Q: What does HSE06 hybrid DFT give for the (010) surface of potassium lead tin selenide (K2PbSn2Se4) [C2/m, No. 12] (4.2 Å film)?
A: The E_vac − E_VBM is 5.04 eV.

Task: estimate the DFT (PBEsol) result for the (110) surface of Pb3SnSe4 [P4/mmm] (9.1 Å film).
Answer: E_vac − E_VBM 4.17 eV

Q: What does HISS give for a freestanding sheet of 14H-PbI2 [P3m1, No. 156] (2 layers)?
A: The E_vac − E_VBM is 7.10 eV.

Q: What does DFT-LDA give for the (100) surface of barium lead fluoride (Ba2PbF6) [Immm, No. 71] (6.4 Å film)?
A: The E_vac − E_VBM is 5.72 eV.

Q: What does PBEsol+D3 give for the (010) surface of InGaPSb [Cm] (10.6 Å film)?
A: The E_vac − E_VBM is 4.80 eV.

Q: What does r2SCAN meta-GGA give for the (010) surface of ZnO [Pbca] (9.6 Å film)?
A: The E_vac − E_VBM is 6.12 eV.
In experiments on ZnO (P63mc), the ionisation energy is 7.82 eV (photothreshold).

Q: What does HSE03 give for the (100) surface of GdOCl [P4/nmm, No. 129] (5.8 Å film)?
A: The E_vac − E_VBM is 6.20 eV.

Task: estimate the r2SCAN meta-GGA result for a freestanding sheet of ordered In0.5Al0.375Ga0.125S0.75Se0.25 (remark: doubtful).
Answer: E_vac − E_VBM 6.55 eV

Q: What does DFT (PBEsol) give for the (010) surface of copper vanadium oxide (CuVO3) [Cm, No. 8] (11.0 Å film)?
A: The E_vac − E_VBM is 4.72 eV.

Task: estimate the BEEF-vdW result for the (100) surface of ordered In0.8Ga0.2As [I-4m2, No. 119] (8.5 Å film).
Answer: E_vac − E_VBM 5.10 eV

Q: What does HSE06 hybrid DFT give for the (010) surface of scandium sulfide (Sc2S3) [C2/c, No. 15] (21.7 Å film)?
A: The E_vac − E_VBM is 6.28 eV.

Task: estimate the PBEsol+D3(BJ) result for a (010) thin film of HCdOF (about 11 Å thick (on the ordered crystal's own axes), with Cl for the outermost F).
Answer: E_vac − E_VBM 7.24 eV

Q: What does r²SCAN+D3(BJ) give for the (11-20) surface of KLiRhF6 [P312] (10.5 Å film)?
A: The E_vac − E_VBM is 7.14 eV.

Task: estimate the HSE06 hybrid DFT result for the (100) surface of RbLiWO4 [I-4] (5.8 Å film).
Answer: E_vac − E_VBM 7.28 eV

Task: estimate the r²SCAN+D3(BJ) result for the (100) surface of Na2LiPSe4 [I-4, No. 82] (3.6 Å film).
Answer: E_vac − E_VBM 5.71 eV

Task: estimate the r²SCAN+D3(BJ) result for the (001) surface of spodumene (LiAlSi2O6) (4.9 Å film).
Answer: E_vac − E_VBM 6.55 eV

Task: estimate the DFT (PBEsol) result for a (100) thin film of BeCN2 (about 9 Å thick (on the ordered crystal's own axes), with Si for the outermost C).
Answer: E_vac − E_VBM 5.06 eV

Q: What does sX-LDA give for the (100) surface of cesium cadmium indium phosphide (CsCdInP2) [C2/m, No. 12] (6.8 Å film)?
A: The E_vac − E_VBM is 3.81 eV.

Q: What does r²SCAN+rVV10+SOC give for a freestanding sheet of PbAt2 [R-3m, No. 166] (3 layers)?
A: The E_vac − E_VBM is 5.08 eV.

Q: What does HSE06@PBE give for a (110) thin film of zirconium oxide (ZrO2) (about 7 Å thick)?
A: The E_vac − E_VBM is 7.12 eV.

Task: estimate the r²SCAN+rVV10 result for the (11-20) surface of lanthanum cobalt aluminum oxide (La2CoAlO6) [R-3, No. 148] (5.4 Å film).
Answer: E_vac − E_VBM 5.49 eV

Q: What does HSE06 hybrid DFT give for a (010) thin film of lead sulfide (PbS2) (about 10 Å thick, with Sn for the outermost Pb)?
A: The E_vac − E_VBM is 4.69 eV.

Task: estimate the r2SCAN meta-GGA result for a freestanding sheet of ordered InSe0.75S0.25 (remark: doubtful).
Answer: E_vac − E_VBM 6.33 eV

Task: estimate the r2SCAN meta-GGA result for the (11-20) surface of calcium tin nitride (CaSnN2) [R-3m, No. 166] (13.2 Å film).
Answer: E_vac − E_VBM 3.93 eV

Task: estimate the HSE06 hybrid DFT result for the (0001) surface of rubidium hafnium chloride (Rb2HfCl6) [R-3, No. 148] (11.6 Å film).
Answer: E_vac − E_VBM 7.85 eV

Q: What does HISS give for a Bi dopant on a Se site (Bi_{Se}) in a sheet of Si2Se (1 in 16) (remark: doubtful)?
A: The E_vac − E_VBM is 5.36 eV.

Task: estimate the HSE06 hybrid DFT result for the (100) surface of ordered InP0.4As0.6 [C2, No. 5] (9.5 Å film).
Answer: E_vac − E_VBM 4.81 eV

Q: What does DFT (PBEsol) give for the (11-20) surface of francium yttrium oxide (FrYO2) [P6_3/mmc, No. 194] (5.3 Å film)?
A: The E_vac − E_VBM is 2.81 eV.

Q: What does DFT-LDA give for a (010) thin film of rubidium silver chloride (RbAg2Cl3) (about 8 Å thick (on the ordered crystal's own axes), with Au for the outermost Ag)?
A: The E_vac − E_VBM is 5.34 eV.

Task: estimate the HSE06 hybrid DFT result for a freestanding sheet of cobalt iodide (CoI3) [R-3, No. 148] (2 layers).
Answer: E_vac − E_VBM 6.03 eV

Q: What does DFT (PBEsol) give for the (100) surface of BeZn2SSe2 [Imm2, No. 44] (7.6 Å film)?
A: The E_vac − E_VBM is 5.77 eV.

Task: estimate the DFT (PBEsol) result for the (001) surface of orthorhombic perovskite YScO3 (5.4 Å film).
Answer: E_vac − E_VBM 5.83 eV